Relaxed structures from a DFT study of Os on Si's site in SiC (P63mc); 4H polytype, on the hexagonal site of Si

They can include metastable forms, forms that only their symmetry keeps from distorting, and reference structures, such as a clean host or a free molecule. Many lattices were held, and may come from another functional. Learned potentials proposed many of the starting structures, and made any amorphous part.

A supercell with the defect (80 C, 1 Os and 79 Si atoms, charge -1, net moment 1 μB), relaxed in HSE06:
160
Lattice="-6.1558 10.6622 0 7.6948 -2.6655 -10.0772 -12.3116 -5.3311 0" pbc="T T T"
Si -4.618 -2.675 -10.072
Si -6.159 -0.002 -10.075
Si -3.079 -0.005 -10.074
Si -7.702 2.669 -10.072
Si -4.62 2.666 -10.074
C -6.255 -5.291 -8.249
C -2.983 -5.274 -8.217
C -7.706 -2.655 -8.192
C -4.616 -2.667 -8.182
C 1.541 -2.663 -8.188
C 4.614 -2.667 -8.188
C -1.524 -2.648 -8.188
C -9.23 -0.013 -8.191
C -6.156 0.001 -8.185
C -3.081 -0.001 -8.184
C -0.003 0.004 -8.187
C 3.055 0.005 -8.192
C -10.79 2.562 -8.245
C -7.697 2.668 -8.181
C -4.617 2.666 -8.184
C -1.543 2.66 -8.186
C 1.538 2.665 -8.187
C -6.132 5.336 -8.188
C -3.07 5.331 -8.186
C -0.005 5.311 -8.189
Os -4.625 -6.225 -7.555
Si 0.003 -3.552 -7.557
Si -6.169 -3.549 -7.556
Si -3.059 -3.542 -7.551
Si -7.697 -0.889 -7.559
Si -4.621 -0.893 -7.557
Si -1.538 -0.883 -7.559
Si 1.53 -0.887 -7.56
Si 4.59 -0.884 -7.564
Si -9.236 1.765 -7.554
Si -6.161 1.777 -7.557
Si -3.082 1.773 -7.558
Si 0 1.778 -7.559
Si 3.075 1.777 -7.559
Si -4.608 4.444 -7.559
Si -1.539 4.434 -7.559
Si 1.539 4.44 -7.559
Si -3.075 7.109 -7.56
Si -0.01 7.084 -7.561
Si -7.676 4.454 -7.55
C -7.694 -6.219 -5.663
C -9.235 -3.555 -5.663
C -6.158 -3.558 -5.66
C -3.076 -3.555 -5.655
C -10.774 -0.89 -5.663
C -7.697 -0.891 -5.662
C -4.621 -0.892 -5.661
C -1.54 -0.888 -5.663
C 1.538 -0.888 -5.664
C -12.312 1.776 -5.661
C -9.237 1.775 -5.658
C -6.161 1.776 -5.661
C -3.081 1.775 -5.663
C -0.001 1.777 -5.664
C -7.692 4.445 -5.654
C -4.616 4.443 -5.662
C -1.539 4.441 -5.664
C -6.155 7.109 -5.661
C -3.077 7.109 -5.665
C -10.757 4.45 -5.496
Si -9.23 -5.332 -5.041
Si -6.145 -5.333 -5.018
Si -7.693 -2.669 -5.041
Si -4.617 -2.673 -5.039
Si -1.541 -2.667 -5.039
Si -12.311 0.003 -5.041
Si -9.235 0.002 -5.04
Si -6.158 -0.001 -5.04
Si -3.081 -0.003 -5.042
Si 0 0 -5.041
Si -13.846 2.669 -5.04
Si -10.769 2.673 -5.016
Si -7.701 2.669 -5.038
Si -4.621 2.665 -5.043
Si -1.54 2.665 -5.041
Si 1.539 2.666 -5.04
Si -9.232 5.331 -5.009
Si -6.157 5.332 -5.038
Si -3.076 5.334 -5.043
Si -4.614 7.997 -5.042
C -9.234 -5.331 -3.151
C -10.771 -2.665 -3.152
C -7.693 -2.667 -3.151
C -12.311 -0.001 -3.151
C -9.234 0.001 -3.15
C -3.081 -0.002 -3.155
C 0 -0.001 -3.154
C -4.621 2.664 -3.156
C -1.541 2.665 -3.155
C -3.076 5.335 -3.157
C -7.693 7.997 -3.151
C -4.612 7.997 -3.156
C -4.616 -2.667 -3.146
C -6.157 -0.001 -3.149
C -13.849 2.666 -3.146
C -10.773 2.65 -3.121
C -7.696 2.666 -3.147
C -12.323 5.337 -3.123
C -9.216 5.341 -3.116
C -6.152 5.333 -3.147
Si -10.771 -4.443 -2.52
Si -7.698 -4.44 -2.508
Si -12.312 -1.776 -2.521
Si -9.228 -1.774 -2.523
Si -6.154 -1.778 -2.519
Si -3.076 -1.778 -2.519
Si -13.848 0.889 -2.519
Si -10.772 0.882 -2.507
Si -7.695 0.889 -2.519
Si -4.616 0.889 -2.521
Si -1.542 0.887 -2.525
Si -15.388 3.556 -2.519
Si -12.31 3.555 -2.512
Si -9.234 3.556 -2.512
Si -6.156 3.556 -2.52
Si -3.083 3.559 -2.529
Si -10.77 6.218 -2.512
Si -7.687 6.224 -2.505
Si -4.613 6.221 -2.521
Si -6.153 8.881 -2.526
C -10.771 -4.445 -0.63
C -12.314 -1.775 -0.632
C -9.224 -1.772 -0.64
C -6.151 -1.777 -0.623
C -13.848 0.888 -0.622
C -10.771 0.882 -0.612
C -7.692 0.89 -0.623
C -4.615 0.889 -0.624
C -1.547 0.883 -0.64
C -15.388 3.556 -0.621
C -12.312 3.553 -0.615
C -9.234 3.552 -0.616
C -6.158 3.555 -0.624
C -3.089 3.562 -0.65
C -13.854 6.223 -0.612
C -10.772 6.22 -0.615
C -7.689 6.221 -0.613
C -4.615 6.221 -0.627
C -9.23 8.885 -0.622
C -6.152 8.874 -0.646
Si -10.776 -2.667 -0.002
Si -7.696 -2.662 0
Si -9.232 -0.005 0.001
Si -6.154 0.001 -0.002
Si -3.073 0.002 -0.001
Si -0.008 0.003 -0.012
Si -7.695 2.665 0
Si -4.614 2.669 -0.007
Si -1.542 2.658 -0.016
Si -9.232 5.33 0.001
Si -6.153 5.332 0
Si -3.079 5.327 -0.007
Si -10.769 7.997 0.001
Si -7.687 7.999 -0.002
Si -4.62 7.997 -0.007
